crystal	case	theory	transition-state interatomic distance of the H–Si bond made in the reaction [Å]	d(B–H) at the TS (bond cleaved) [Å]	lower bound on ν_imag at the transition state [1/cm]
otherwise H-passivated 4H-SiC(0001)	reaction BH2* → BH* + H* (decomposition of an adsorbed fragment; the group's H moves to a surface Si atom that is two bonds from its site) at two neighbouring top atoms (Si-BH2 and bare Si), cell cross-section 0.98 nm² parallel to the surface	r²SCAN+rVV10	1.56	1.84	264